Crystal, Symmetry, Theory, Largest local d moment surviving at long times in the paramagnet [μ_B], Largest instantaneous d-electron local moment [μ_B]
SrRhPdO₆, "P312, No. 149", PBEsol+DMFT, 1.851, 2.285